hydroxylated α-cristobalite SiO₂(101) (single silanols, 4.9 OH/nm²), band of the bend of OH bonded to Si (mixed with the rock of CH3 bonded to N; the higher in wavenumber of 2 such; one mode per cell) at the reacting site after the step O-HfCl3* + MeNH2 → O-HfCl2(NHMe)* + HCl (earlier: HfCl4 binds at O-H and loses Cl as HCl), 1.6 nm² surface cell by r2SCAN+rVV10 (remark: the product may have lower forms) => share of the named motion in the band 48 %
Si(111) surface with all other sites capped by H, band of the rock of SiH3 bonded to Si (2 modes per cell) at the reacting site after the step Si2H6(g) → Si2H5* + H* (at two neighbouring top atoms (bare Si and bare Si)), 1.2 nm² surface cell by r2SCAN+rVV10 (remark: the product may have lower forms) => share of the named motion in the band 57 %